Simulation summary

Within DFT (r2SCAN), Fe₄Ni₇Rh in No. 2 is found to have a Vzz(Rh) of -1.69 ×10²¹ V/m² and an asymmetry parameter of the electric field gradient at Rh of 0.95.

Al₄AuCa in No. 63 was studied in DFT (r2SCAN), where its Vzz(Ca) equals 2.23 ×10²¹ V/m², its asymmetry parameter of the electric field gradient at Ca equals 0.20, its absolute value of eQV_zz/h at the calcium nucleus equals 2.20 MHz and its frequency of the uppermost Ca NQR line equals 0.470 MHz.

Ir₃La₂Sn in No. 166 was studied in DFT (r2SCAN), where its Vzz(La) equals 6.14 ×10²¹ V/m², its asymmetry parameter of the electric field gradient at La equals 0.00, its absolute value of eQV_zz/h at the lanthanum nucleus equals 30.6 MHz, its frequency of the uppermost La NQR line equals 6.56 MHz, its Vzz(Sn) equals -4.22 ×10²¹ V/m² and its asymmetry parameter of the electric field gradient at Sn equals 0.00.

Within r2SCAN+rVV10, AgBaGdS₂Se in No. 63 is found to have a Vzz(Gd) of 6.33 ×10²¹ V/m², an asymmetry parameter of the electric field gradient at Gd of 0.47, an absolute value of eQV_zz/h at the gadolinium nucleus of 194 MHz, a frequency of the uppermost Gd NQR line of 101 MHz, a Vzz(Se) of -8.92 ×10²¹ V/m² and an asymmetry parameter of the electric field gradient at Se of 0.07.

AsSbSc₂Zr₂ in No. 107 was studied in DFT (r2SCAN), where its Vzz(Zr) equals -2.91 ×10²¹ V/m², its asymmetry parameter of the electric field gradient at Zr equals 0.09, its absolute value of eQV_zz/h at the zirconium nucleus equals 12.4 MHz, its frequency of the uppermost Zr NQR line equals 3.70 MHz, its Vzz(Sb) equals 1.92 ×10²¹ V/m² and its asymmetry parameter of the electric field gradient at Sb equals 0.00.

Within r2SCAN+U, Br₆CaCeNa in No. 163 is found to have a Vzz(Na) of 0.045 ×10²¹ V/m², an asymmetry parameter of the electric field gradient at Na of 0.00, an absolute value of eQV_zz/h at the sodium nucleus of 0.112 MHz, a frequency of the uppermost Na NQR line of 0.056 MHz, a Vzz(Ca) of 0.29 ×10²¹ V/m² and an asymmetry parameter of the electric field gradient at Ca of 0.00.

Ge₆Rh₇Tm₄ in No. 229 was studied in DFT (r2SCAN), where its Vzz(Ge) equals 2.76 ×10²¹ V/m², its asymmetry parameter of the electric field gradient at Ge equals 0.00, its absolute value of eQV_zz/h at the germanium nucleus equals 13.1 MHz and its frequency of the uppermost Ge NQR line equals 2.18 MHz.

double perovskite GdNbO₆Sr₂ was studied in DFT (r2SCAN), where its Vzz(Sr) equals -4.84 ×10²¹ V/m², its asymmetry parameter of the electric field gradient at Sr equals 0.13, its absolute value of eQV_zz/h at the strontium nucleus equals 35.7 MHz, its frequency of the uppermost Sr NQR line equals 5.94 MHz, its Vzz(Gd) equals 3.53 ×10²¹ V/m² and its asymmetry parameter of the electric field gradient at Gd equals 0.24.

Within r2SCAN+U+rVV10, Fe₂I₈In in No. 8 is found to have a Vzz(In) of 4.02 ×10²¹ V/m², an asymmetry parameter of the electric field gradient at In of 0.29, an absolute value of eQV_zz/h at the indium nucleus of 75.1 MHz and a frequency of the uppermost In NQR line of 12.4 MHz.

Within DFT (r2SCAN), Ba₂CaN₄W in No. 70 is found to have a Vzz(Ca) of 3.10 ×10²¹ V/m², an asymmetry parameter of the electric field gradient at Ca of 0.75, an absolute value of eQV_zz/h at the calcium nucleus of 3.06 MHz, a frequency of the uppermost Ca NQR line of 0.616 MHz, a Vzz(W) of -5.91 ×10²¹ V/m² and an asymmetry parameter of the electric field gradient at W of 0.57.

Within DFT (r2SCAN), ScInF6 in R-3 is found to have a Vzz(Sc) of -0.33 ×10²¹ V/m², an asymmetry parameter of the electric field gradient at Sc of 0.00, an absolute value of eQV_zz/h at the scandium nucleus of 1.74 MHz, a frequency of the uppermost Sc NQR line of 0.373 MHz, a Vzz(In) of -0.65 ×10²¹ V/m² and an asymmetry parameter of the electric field gradient at In of 0.00.

Ca2InN in R-3m was studied in DFT (r2SCAN), where its Vzz(Ca) equals 0.77 ×10²¹ V/m², its asymmetry parameter of the electric field gradient at Ca equals 0.00, its absolute value of eQV_zz/h at the calcium nucleus equals 0.759 MHz, its frequency of the uppermost Ca NQR line equals 0.163 MHz, its Vzz(In) equals -9.91 ×10²¹ V/m² and its asymmetry parameter of the electric field gradient at In equals 0.00.